Computed values

- freestanding ZrO2 membrane with (-101) faces and 8 cation layers, derived from the monoclinic P21/c polymorph, 2 H2O(ads) per side per cell, cell area 35 Å²: r2SCAN+rVV10 (remark: not checked against measurements; sensitive to the arrangement of H) size of the vacuum-level shift from one face to the other 0.00 eV, Δ(E_vac − E_VBM) relative to the bare film (bulk VBM, mean of the two faces) -0.08 eV
- SiH2Cl2 + Zn(C2H5)2 → SiHCl2CH2CH3 + ZnH(C2H5) ligand-exchange transition state in the gas phase, reaction path with 2S+1 = 1: ωB97X-D3(BJ) Si-H distance (breaking bond) 1.61 angstrom, order of the breaking silicon-hydrogen bond from Mayer analysis 0.52, Zn-C distance (breaking bond) 2.19 angstrom, order of the breaking zinc-carbon bond from Mayer analysis 0.36, Si···C separation in the nascent bond 2.12 angstrom, Mayer bond order between the bond-forming Si and C atoms 0.70
- HfSiO4 in I41/amd, interstitial Na: DFT-HSE06 (remark: a lower state may be missing; the carriers may be the host's own; a further charge may be stable; this method missed its lab check) only stable charge state 1 e
- the reaction Ru(Me-amd)* + O* → Ru(CH3NC(CH3)NCH2)* + OH* on Ru(10-11), Me-amd: N,N'-dimethylacetamidinate: rev-vdW-DF2 (remark: this method puts whole depositions too far uphill) reaction energy with each species adsorbed separately 0.26 eV
- InGaZnO4 in P2/m, vacancy of O next to a vacancy of Zn, with its cations ordered, on the O site with 2 Ga + 2 Zn neighbours at a mean 1.99 Å, net spin 0 μB at charge +2 and 1 μB at charge +1, in a metastable form at charge +2: DD-r2SCAN (remark: may be a broken-symmetry spin state; one charge is never the lowest (negative U); such values missed their lab check) classical (Franck-Condon) emission energy for radiative electron capture at charge +2 1.82 eV, vertical photoionization energy for hole emission from charge state +2 2.27 eV
- alpha-Al2O3, C dopant on an O site, charge -2, C1 symmetry, local vibrational mode: the highest of 2: HSE06 at r2SCAN's lattice (remark: its lab check passed, but had no case like this) harmonic wavenumber 1012 cm-1
- bare (110) face of RuAl, surface Al atom (bonded to 6 Ru and Al, and to O of the adsorbate; 0.1 Å above the adsorbate-free surface's top heavy atom; one of 2 alike) beside intact adsorbed Si(OEt)4, surface coverage 1.00 nm⁻²: RPBE ΔSCF on r2SCAN+rVV10 geometries (remark: its lab check passed, but had no case like this; its calibration, in a metal, may not carry over; at best metastable, as a reacted form is lower) aluminum 2p3/2 electron binding energy below the Fermi level after calibration against a single experimental peak 72.28 eV
- 7-layer stack of BN in Ab Bc Ca Ab Bc Ca Ab stacking, atomic planes listed from the bottom, A/B/C for anions and a/b/c for cations: optB86b-vdW (remark: not checked against measurements) VBM relative to the vacuum level above -5.136 eV, conduction band minimum relative to the top vacuum level -1.556 eV
- RuSi in Pm-3m, no. 221, diffusion of interstitial B, B2H6/H2 atmosphere at 1 bar per gas, treated as a dilute solid solution with no compound precipitation: r2SCAN+rVV10 + harmonic transition-state theory on rescaled r2SCAN geometries and vibrations (remark: not checked against measurements) log10 P (permeability in atoms/m/s, T = 100 °C) -30.3, log10 P (permeability in atoms/m/s, T = 400 °C) -4.3, log10 P (permeability in atoms/m/s, T = 800 °C) 7.8
- monoclinic HfO2 in P21/c, interstitial W, charge +3, spin 1/2, about C1 symmetry, nucleus: O with 1 W at 2.08 Å and 3 Hf at 2.10 to 2.29 Å, 2.08 Å from the atom with the most spin: PBEsol on HSE06 geometries Fermi contact hyperfine coupling a_iso of ¹⁷O -2.94 MHz, electron–nuclear dipolar coupling constant T for ¹⁷O (A∥ = A_iso + 2T) -4.85 MHz, ¹⁷O NQCC -3.29 MHz, integrated spin magnetization in the atom's Voronoi volume 0.036 electrons
- gas-phase reaction Sn(OMe)4 → SnH(OMe)3 + HCHO: ωB97M-V//PBE0-D3(BJ) (remark: not checked against measurements) ΔrH(298 K) 99.4 kJ/mol, reaction free energy at 298 K and 1 bar 52 kJ/mol, reaction free energy at 500 K and 1 bar 17 kJ/mol, reaction free energy at 700 K and 1 bar -19 kJ/mol
- gas-phase dissociative electron attachment e⁻ + SnCl3(OMe) → SnCl3 + OCH3⁻: r2SCAN-D4//ωB97X-D3(BJ) (remark: not checked against measurements) 0 K thermochemical limit for the reaction 1.39 eV
- stack of orthorhombic Hf0.5Zr0.5O2 between W(001) electrodes with 6.0 more O per nm²: DFT-r2SCAN (remark: one small model of the interface) number of electrons gained by the electrode per unit interface area from Bader analysis -7.37 per nm²
- thermal ALD of NiAl on Al/Ni-terminated NiAl(110) from Ni(CH2CHCH2)Cp, then Al(CH3CH(CH2)CH3)3, doses: 10 Pa for 2 s then 100 Pa for 10 s, with 5 s purges: a mean-field microkinetic model on rev-vdW-DF2 (worse than guessing on published processes) (remark: this model missed its lab check; the model has no sink for the precursor's carbon, so any that stays limits growth; the cycles deposit an excess of the co-reactant's metal, with solid C favoured; the co-reactant alone keeps depositing its own metal) net growth per cycle (GPC) of Al at 300 °C 1.2 atoms/nm², net growth per cycle (GPC) of Ni at 300 °C 0.00 atoms/nm², net growth per cycle (GPC) of Al at 400 °C 16 atoms/nm², net growth per cycle (GPC) of Ni at 400 °C 0.00 atoms/nm²
- isolated neutral Cl–Sb diatomic system, lowest state identified, spin-unrestricted SCF: scalar-relativistic r2SCAN expectation value of S² at a separation of 0.25 Å 0.00, expectation value of S² at a separation of 0.3 Å 0.00, expectation value of S² at a separation of 0.35 Å 0.00, expectation value of S² at a separation of 0.4 Å 0.00, expectation value of S² at a separation of 0.45 Å 2.00, expectation value of S² at a separation of 0.5 Å 6.01
- RhAl in Pm-3m, slip by 1/2[1-11] on (110), under 2% compressive biaxial strain in the plane: PBEsol on r2SCAN geometries (remark: not checked against measurements; the energy rises all the way to the end) γ_us (normal relaxation only) 1149 mJ/m²
- amorphous In-Ga-Zn oxide (In:Ga:Zn = 1:1:4), O atom (neighbours Ga at 1.85 Å (which has 4 O), Zn at 1.90 Å (4 O), Zn at 1.97 Å (4 O)), defect-free, quenched sample 2: r2SCAN ΔSCF (remark: not checked against measurements; a learned potential made the glass) O 1s binding energy relative to the average for oxygen in the defect-free film 0.32 eV
- dissociative ionization of gaseous IrH2F into IrH2 + F⁺ + 2 e⁻ by electron impact: PBE0-D3(BJ)//ωB97X-D3(BJ) (remark: not checked against measurements) 0 K thermochemical limit for the reaction 21.37 eV
- gaseous RhMe(CO)4, name: tetracarbonyl(methyl)rhodium: ωB97M-V//ωB97X-D3(BJ) (remark: the ion is at best metastable) C 2p contribution to the orbital occupied by the extra electron at the optimized anion geometry 51 %, O 2p contribution to the orbital occupied by the extra electron at the optimized anion geometry 20 %, Rh 4d contribution to the orbital occupied by the extra electron at the optimized anion geometry 16 %, C 2s contribution to the orbital occupied by the extra electron at the optimized anion geometry 9 %, added-electron orbital character not attributable to occupied free-atom shells (geometry-optimized anion) 4 %, root-mean-square radius of the excess electron's orbital at the optimized anion geometry 2.2 angstrom
- O interstitial in a TiN(001)/amorphous Al2O3/TiN(001) stack with 5.2 additional O per nm², 9.0 Å from the electrode's outermost atomic layer at interface 2, in the amorphous Al2O3, 8.6×10¹³ cm⁻²: DFT-r2SCAN (remark: one site in one model; includes a wider rearrangement of the stack; a lone defect's would differ; only one void was searched; not checked against measurements) formation energy at the metal gate Fermi level, chemical potential from O2 molecules -0.11 eV
- interstitial hydrogen in amorphous indium tin oxide (In:Sn = 9:1), hydroxyl form, q = +1, O bound to Sn/In at 2.05/2.17 Å, next-closest O to H 1.63 Å away: DFT-r2SCAN (remark: a learned potential made the glass; this method's wavenumbers just missed their lab check) harmonic O–H stretch wavenumber 2988 cm-1, d(O–H) 0.997 angstrom, Q_B(H) 0.63 e
- anatase TiO2 with 2 Al for Ti and 1 Mo for Ti in 8 formula units, lowest arrangement found, stress-free, space group Cm, the ideal anatase cell's axes a ≤ b, single domain at 0 K and fixed strain: r2SCAN+rVV10 with PBEsol's Born charges and ε∞ (remark: this method missed its lab check) secant permittivity along b between ±1 MV/cm 38.5, polarisation response to a 1 MV/cm field along b, in the less polarisable sense 3.32 μC cm⁻², ESD at 1 MV/cm along b (stiffer bias polarity) 1.64 J/cm³, field-induced polarization at 1 MV/cm along b in the softer sense 3.33 μC cm⁻², stored energy density ∫E dP from 0 to 1 MV/cm along b, on the softer side of the P–E curve 1.65 J/cm³
- F in place of one Al atom in the top plane of the Al/Ir-terminated IrAl(110) surface, F relaxes off the site: r2SCAN+rVV10 on rescaled rev-vdW-DF2 geometries (remark: the same calculation in rev-vdW-DF2 missed its lab check on pure metals) substitutional formation energy E_f (μ_F from gaseous HF minus 1/2 H2, μ_Al from bulk solid Al) 2.52 eV, energy change on moving the impurity to this site from an equivalent site 4.4 Å below the surface -3.66 eV
- HfZrO4 in Pc, C on O's site next to a vacancy of O, polar orthorhombic phase, Hf and Zr in alternate (001) planes, charge +1, spin 1/2, on the O site with 2 Hf and 2 Zr at a mean 2.19 Å and the O site with 2 Hf and 2 Zr at a mean 2.19 Å, about C1 symmetry, nucleus: O with 2 Hf at 2.06 to 2.12 Å and 1 Zr at 2.11 Å, 2.83 Å from the atom with the most spin: DFT-HSE06 (remark: this charge is never the stable one) spin-up minus spin-down p occupation in the atom's PAW sphere 0.020 electrons
- B3 AlAs, Sb dopant on an Al site, defect charge of +2: DFT-r2SCAN d(Sb–As) for the 4 closest As atoms 2.62 angstrom, Sb–As bond-stretching force constant (4 nearest As neighbours) 6.0 eV/Å²
- orthorhombic GeSe, Ru interstitial, Δμ_i = 0 for all elements, relative to the elemental phases: rev-vdW-DF2 with HSE06 band edges (remark: a lower state may be missing; not checked against measurements) defect formation energy at mid-gap 1.36 eV, defect charge state q (E_F at midgap) 0.00 e
- substitutional Ga on one Si site 0.4 Å below the Si-terminated NbSi2(10-12) surface: r2SCAN+rVV10 on rescaled rev-vdW-DF2 geometries (remark: the same calculation in rev-vdW-DF2 missed its lab check on pure metals) ΔE_sub (Ga from GaH3(g) − 3/2 H2(g), Si to Si(s)) -1.36 eV, energy change on moving the impurity to this site from an equivalent site 4.1 Å below the surface -0.32 eV
- hexagonal GaN, N antisite on the Ga site, charge state +1, C_3v symmetry: RPBE at r2SCAN's lattice average distance between the defect N atom and 3 neighboring N atoms 1.488 angstrom
- the gas-phase reaction Hf(OiPr)4 + H2S → Hf(OiPr)3(SH) + iPrOH: ωB97M-V//PBE0-D3(BJ) (remark: not checked against measurements; the saddle lies below the separated products; the barrier from the reactants' complex may be much higher) enthalpy of activation at 298 K (one step, relative to separated reactants) 8.0 kJ/mol, Δ‡G (one step, 298 K, 1 bar, from separated reactants) 62 kJ/mol, Δ‡G (one step, 500 K, 1 bar, from separated reactants) 99 kJ/mol, Δ‡G (one step, 700 K, 1 bar, from separated reactants) 135 kJ/mol
- W(110) (clean surface), (cyclopentadienyl)tris(dimethylamido)hafnium adsorbed on a full inhibitor layer of butylamine (bound by BuNH2 → C4H10N* + ½ H2; 6.1 per nm²), less one molecule per cell,, 1.48 nm² supercell, gas pressure 10 Pa: transition-state theory on optB88-vdW//r2SCAN+rVV10 (remark: not checked against measurements; with estimated vibrations) log10 of the equilibrium fractional coverage of the molecular (non-dissociated) precursor state at 250 °C, ignoring its reactions -6.9
- gas-phase dissociation Rh(EtCp)(C2H4)2⁺ → Rh(C2H4)2 + EtCp⁺: ωB97M-V//ωB97X-D3(BJ) (remark: not checked against measurements; a ground state's spin is unsure) dissociation energy at 0 K 4.64 eV
- rutile SnO2, Zn dopant on a Sn site, -2 charge state, 1 × 10²⁰ defects per cm³, excluding scattering by free carriers, isotropic average: r2SCAN + T-matrix and Boltzmann transport (remark: this method missed its lab check on dopants that give free carriers; the change in the bonds probably reaches beyond the atoms calculated) lattice thermal conductivity κ_L at 300 K in the mass-only approximation for defect scattering 43.5 W m⁻¹ K⁻¹